Simulation summary

compound  space group  theory  result
C18H14N2O5  Cmc21  r2SCAN with spin–orbit coupling  spin splitting ΔE$_{VB}$ 0.00 meV; CB spin splitting 0.00 meV
gratonite Pb$_9$As$_4$S$_{15}$  -  r2SCAN with spin–orbit coupling  spin splitting ΔE$_{VB}$ 4 meV; CB spin splitting 190 meV; conduction-band spin-splitting coefficient α 0.41 eV Å
orthorhombic caesium lead bromide  -  r2SCAN with spin–orbit coupling  spin splitting ΔE$_{VB}$ 0.00 meV; valence-band spin-splitting strength α$_v$ 0.00 eV Å; CB spin splitting 0.00 meV; conduction-band spin-splitting coefficient α 0.00 eV Å
LiSb$_3$O$_4$Br$_2$  Amm2  r2SCAN with spin–orbit coupling  spin splitting ΔE$_{VB}$ 8 meV; CB spin splitting 77 meV; conduction-band spin-splitting coefficient α 0.82 eV Å
C25H30Cl2FeN6O8  P1  r2SCAN with spin–orbit coupling  spin splitting ΔE$_{VB}$ 3 meV; CB spin splitting 0.00 meV
Cs$_2$PaTeI$_5$  I4mm  r2SCAN with spin–orbit coupling  spin splitting ΔE$_{VB}$ 0.00 meV; valence-band spin-splitting strength α$_v$ 0.08 eV Å; CB spin splitting 8 meV
lithium aluminum molybdate (LiAlMo$_2$O$_8$)  P-1  r2SCAN with spin–orbit coupling  spin splitting ΔE$_{VB}$ 0.00 meV; valence-band spin-splitting strength α$_v$ 0.00 eV Å; CB spin splitting 0.00 meV; conduction-band spin-splitting coefficient α 0.00 eV Å
C11H17NO5  P21  r2SCAN with spin–orbit coupling  spin splitting ΔE$_{VB}$ 0.00 meV; CB spin splitting 0.00 meV
bismuth copper sulfide BiCuS$_2$  R-3m  r2SCAN with spin–orbit coupling  spin splitting ΔE$_{VB}$ 0.00 meV; valence-band spin-splitting strength α$_v$ 0.00 eV Å; CB spin splitting 0.00 meV; conduction-band spin-splitting coefficient α 0.00 eV Å
strontium cerium thorium nitride Sr$_3$CeTh$_2$N$_6$  C2/m  r2SCAN with spin–orbit coupling  spin splitting ΔE$_{VB}$ 0.00 meV; valence-band spin-splitting strength α$_v$ 0.00 eV Å; CB spin splitting 0.00 meV; conduction-band spin-splitting coefficient α 0.00 eV Å
MgHfCl6  P-31c  r2SCAN with spin–orbit coupling  spin splitting ΔE$_{VB}$ 0.00 meV; valence-band spin-splitting strength α$_v$ 0.00 eV Å; CB spin splitting 0.00 meV; conduction-band spin-splitting coefficient α 0.00 eV Å
C$_{18}$H$_{14}$FNO$_3$S  P-1  r2SCAN with spin–orbit coupling  spin splitting ΔE$_{VB}$ 0.00 meV; valence-band spin-splitting strength α$_v$ 0.00 eV Å; CB spin splitting 0.00 meV; conduction-band spin-splitting coefficient α 0.00 eV Å
cesium rubidium cadmium bromide CsRb$_2$CdBr$_5$  I4/mcm  r2SCAN with spin–orbit coupling  spin splitting ΔE$_{VB}$ 0.00 meV; valence-band spin-splitting strength α$_v$ 0.00 eV Å; CB spin splitting 0.00 meV; conduction-band spin-splitting coefficient α 0.00 eV Å
BaCd(SeO$_3$)$_2$  Pnma  r2SCAN with spin–orbit coupling  spin splitting ΔE$_{VB}$ 0.00 meV; valence-band spin-splitting strength α$_v$ 0.00 eV Å; CB spin splitting 0.00 meV; conduction-band spin-splitting coefficient α 0.00 eV Å
sodium thallium aluminum fluoride NaTl$_2$AlF$_6$  R-3m  r2SCAN with spin–orbit coupling  spin splitting ΔE$_{VB}$ 0.00 meV; valence-band spin-splitting strength α$_v$ 0.00 eV Å; CB spin splitting 0.00 meV; conduction-band spin-splitting coefficient α 0.00 eV Å
cesium thallium neptunium oxide Cs$_3$TlNp$_2$O$_9$  P-3m1  r2SCAN with spin–orbit coupling  spin splitting ΔE$_{VB}$ 0.00 meV; valence-band spin-splitting strength α$_v$ 0.00 eV Å; CB spin splitting 0.00 meV; conduction-band spin-splitting coefficient α 0.00 eV Å